Q: What does DFT (LDA) give for RbN2 (space group I4/mmm) (+1.5% biaxial strain in the (100) plane)?
A: The density of states N(E) averaged over approximately EF ± 0.2 eV is 0.580 states/eV per atom, the average Fermi velocity is 3.700 10⁵ m/s, the strain-induced change in total energy is 1.477 meV atom⁻¹ and the average in-plane normal stress (+ tensile, − compressive) is 0.790 GPa.

Q: What does hybrid DFT (HSE06) give for SbFeO3 (space group R3m)?
A: The largest atomic spin magnetic moment is 4.132 μB.

Q: What does r2SCAN+rVV10 give for IrCu (space group P4/mmm)?
A: The density of states N(E) averaged over approximately EF ± 0.2 eV is 1.466 states/eV per atom and the average Fermi velocity is 3.514 10⁵ m/s.

Task: estimate the DFT (r2SCAN) result for Si4CGe3 (space group Amm2) (+1.6% uniaxial strain along [010], other dimensions held) (remark: doubtful).
Answer: density of states N(E) averaged over approximately EF ± 0.2 eV 0.097 states/eV per atom

Task: estimate the DFT-PBEsol result for m-hafnium oxide (-2.4% biaxial strain in the (001) plane) (remark: doubtful).
Answer: reciprocal of the direction-averaged inverse hole effective mass 3.485 m_0 and strain-induced change in total energy 18.79 meV atom⁻¹

Task: estimate the DFT-PBEsol result for cesium tin(IV) iodide (Cs2SnI6) (space group Fm-3m) (+1% uniaxial strain along [001]).
Answer: strain-induced change in total energy 0.032 meV atom⁻¹ and stress along the uniaxial loading direction (positive for tension) 0.051 GPa

Task: estimate the HSE06@PBE result for HfZr2S6 (space group P-3m1) (+2.25% shear strain between [1-100] and [11-20]).
Answer: computed Eg^dir 2.580 eV

Task: estimate the DFT (r2SCAN) result for ordered Sn0.75Ge0.25Se (space group Imma).
Answer: volume 27.5 Å^3/atom

Task: estimate the DFT-PBEsol result for MgScAlO4 (space group R3m).
Answer: computed Eg^dir 4.291 eV

Task: estimate the PET-OMat-S (machine-learned potential) result for Ru3RhAl4 (space group Im-3m).
Answer: formation energy from the elements -0.76 eV atom⁻¹

Task: estimate the DFT-PBEsol result for Ti8Al4CN3 (space group P2/m) (+1% biaxial strain in the (001) plane) (remark: doubtful: the average over energy may be far from the value at the Fermi level itself, and can even change the other way).
Answer: density of states N(E) averaged over approximately EF ± 0.4 eV 0.445 states/eV per atom

Q: What does DFT-PBEsol give for ordered Ba0.5Sr0.5ZrO3 (space group P4/mmm) (+6.75% shear strain between [100] and [001])?
A: The avg. NN distance rNN is 2.227 Å, the shortest Sr–neighbor distance in the first coordination shell is 2.754 Å and the longest Sr–X distance (X = first-shell neighbor) is 3.048 Å.

Q: What does DFT-PBEsol give for CrGa4 (space group C2/m) (-2% biaxial strain in the (001) plane)?
A: The total magnetic moment per atom is 0.00 μB per atom.

Task: estimate the DFT (r2SCAN) result for Cu4As2Se (space group P-6m2).
Answer: volume 18.4 Å^3/atom

Q: What does HSE06@PBE give for ordered AlTe0.5Se0.5 (space group R3m)?
A: The computed band gap Eg is 1.42 eV.

Q: What does DFT-PBEsol give for Y3ScSi6N8O6 (space group Cm) (+1% uniaxial strain along [100])?
A: The computed Eg^dir is 2.955 eV.